{"formula": "Co8C3N", "sg": "C2/m", "xc": "PET-OMat-S (machine-learned potential)", "transverse speed of sound in a polycrystal [km/s]": 3.557, "elastic Debye temperature [K]": 567.1}
{"formula": "HfRhCuAl(110)", "sg": "F-43m", "case": "4.4 Å film", "xc": "DFT-r2SCAN", "surface energy [J/m2]": 1.8}
{"formula": "Sc6Ag5Sn(001)", "sg": "Immm", "case": "7.2 Å film", "xc": "DFT-HSE06", "density of states within about 0.2 eV of the Fermi level [states/eV per atom]": 0.721}
{"formula": "Sr2Pd4SnSb3", "sg": "P-4m2", "case": "Sr_{i}[0], 30-atom cell", "xc": "rMS-RPBEl", "density of states within about 0.4 eV of the Fermi level [states/eV per atom]": 0.439}
{"formula": "BaPtAuBi2(100)", "sg": "P2_1/m", "case": "10.0 Å film", "xc": "MVS", "work function [eV]": 3.7}
{"formula": "Ce2Ni2Sn", "sg": "Immm", "case": "(001) surface, 3.9 Å film", "xc": "PBEsol+SOC", "net moment [μB/atom]": 0.4}
{"formula": "Ge4Se5O3", "sg": "P1", "xc": "MACE-MPA-0 (machine-learned potential)", "bulk modulus [GPa]": 19}
{"formula": "PdNb2S2Se4", "sg": "C2/m", "xc": "optB88-vdW", "remark": "doubtful: it includes the strain energy of another functional's geometry", "energy of formation [eV/atom]": -0.8}
{"formula": "SiC", "sg": "P3m1", "xc": "DFT-PBEsol", "theoretical widest gap near the Fermi level [eV]": 1.630, "theoretical gap between filled and empty levels [eV]": 1.630, "expt.": "SiC (3C): band gap 2.3 eV (indirect; same value listed for 0 K and room temperature)"}
{"formula": "Zr8Cu2FeNi", "sg": "P422", "xc": "DFT-HSE06", "volume [Å³/atom]": 19}
{"formula": "ordered HgS0.6Se0.4", "sg": "C2", "xc": "PET-OMAD-S+D3(BJ) (machine-learned potential)", "energy of formation [eV/atom]": -0.2}
{"formula": "Mg2Cd5HgS8", "sg": "Fmm2", "xc": "DFT-PBEsol", "volume [Å³/atom]": 24}
{"formula": "Co5Cu", "sg": "Pmn2_1", "xc": "EAM (force field)", "bulk modulus [GPa]": 178}
{"formula": "AgAl3As2Te2", "sg": "P-4m2", "case": "Cu_{Ag}, 1 in 4", "xc": "HSE12s", "theoretical widest gap near the Fermi level [eV]": 1.535, "theoretical gap between filled and empty levels [eV]": 1.535}
{"formula": "In3GaPSb3", "sg": "R3m", "case": "neutral Sb vacancy (next to 1 Ga and 3 In), 32-atom cell", "xc": "DFT-PBEsol", "density of states within about 0.4 eV of the Fermi level [states/eV per atom]": 0.177}
{"formula": "CoCu3Sn6(001)", "sg": "P2_1/c", "case": "13.7 Å film", "xc": "r2SCAN+rVV10", "density of states within about 0.2 eV of the Fermi level [states/eV per atom]": 0.427}
{"formula": "SrPbSe2", "sg": "P4/mmm", "case": "(110) surface, 18.4 Å film", "xc": "BLYP", "ionization energy [eV]": 3.9}
{"formula": "HfMnO4(010)", "sg": "P2/c", "case": "15.4 Å film", "xc": "HISS", "remark": "not the ground state", "ionization energy [eV]": 9.3}
{"formula": "Mn5ZnGa4(110)", "sg": "P4/mmm", "case": "7.6 Å film", "xc": "HSE03", "net moment [μB/atom]": 2.0}
{"formula": "Cu2Sb2Se5", "sg": "C2/m", "case": "isolated sheet, 2 layers", "xc": "PBEsol+D3(BJ)", "work function [eV]": 5.4}
{"formula": "GaAl2P2Sb", "sg": "Cm", "case": "Ga_{i}[0], 54-atom cell, from the pure elements", "xc": "AM05", "remark": "doubtful: it includes the strain energy of another functional's geometry", "defect formation energy [eV]": 2.2}
{"formula": "Ce2Pd2Cd(100)", "sg": "P4/mbm", "case": "7.7 Å film", "xc": "DFT-PBEsol", "mean distance to the nearest neighbour [Å]": 2.844, "distance between the film's outermost nuclei [Å]": 6.260, "shortest distance between two atoms [Å]": 2.814}
{"formula": "Cs2MnF2Cl4", "sg": "I4/mmm", "case": "V_{Mn}[0], 36-atom cell", "xc": "DFT-r2SCAN", "remark": "doubtful: the cell's symmetry or starting geometry may have kept it from a lower structure", "largest shift of a host atom [Å]": 0.911}
{"formula": "NbWIr6", "sg": "P-6m2", "case": "H_{i}[0], 24-atom cell, from the pure elements", "xc": "DFT-r2SCAN", "defect formation energy [eV]": 0.9}
{"formula": "Ni8Al(001)", "sg": "I4/mmm", "case": "5.2 Å film", "xc": "DFT-HSE06", "remark": "doubtful: the run may have ended in a false, metastable or unconverged electronic or spin state", "net moment [μB/atom]": 0.7}
{"formula": "MgCo6P4", "sg": "P-6m2", "case": "Te substituting for P (9-fold site), 1 in 12", "xc": "DFT-PBEsol", "substitution energy [eV]": 3.6}
{"formula": "Pt2Ge", "sg": "I4/mmm", "case": "Bi_{Ge}, 1 in 8", "xc": "MACE-MPA-0 (machine-learned potential)", "substitution energy [eV]": 1.6}
{"formula": "Sr2Ni2SnSi3", "sg": "Cm", "xc": "DFT-r2SCAN", "density of states within about 0.4 eV of the Fermi level [states/eV per atom]": 0.418}
{"formula": "Ti4AuIn3", "sg": "P4/mmm", "case": "Al substituting for In (site 2 of 2), 1 in 12", "xc": "PET-MAD-S 1.6 (machine-learned potential)", "substitution energy [eV]": -0.3}
{"formula": "CoAl3", "sg": "P63/mmc", "xc": "MEAM (force field)", "lowest optical phonon at the zone centre (negative if imaginary) [cm⁻¹]": 107.5}
{"formula": "YNiCu", "sg": "Pmma", "case": "neutral Y vacancy, 24-atom cell", "xc": "DFT-PBEsol", "density of states within about 0.4 eV of the Fermi level [states/eV per atom]": 0.695}
{"formula": "HfSnS2Te2", "sg": "P3m1", "case": "As substituting for Te (site 4 of 4), 1 in 12", "xc": "r2SCAN+D3(BJ)", "substitution energy [eV]": 0.8}